DFT results

compound, system, functional, remark, result
regular O site near the interface between amorphous InGa3Zn2O8 and amorphous Al2O3 on top of it, "5.2 Å into the amorphous Al2O3 from interface 1, total charge +1, reaction: O-H → H on another O, sought towards the channel's middle", HSE, one path at one site in one model; the reactants have a lower arrangement; not checked against measurements, forward energy barrier 0.52 eV; total-energy change from initial to final state -0.55 eV
splitting of Rh(CH2CHCH2)(CO)* into co-products Rh(CO)* and CH2CHCH2* on the (211) face of rhodium, -, harmonic transition-state theory on rev-vdW-DF2, "this method missed its lab check on barriers; no saddle, and the path may rise further", "200 °C forward rate constant, log10(k/s⁻¹) 11.9; 300 °C forward rate constant, log10(k/s⁻¹) 12.0; 400 °C forward rate constant, log10(k/s⁻¹) 12.1; log10 of the site-normalized backward rate constant in s⁻¹ at unit coverages, 300 °C 10.6"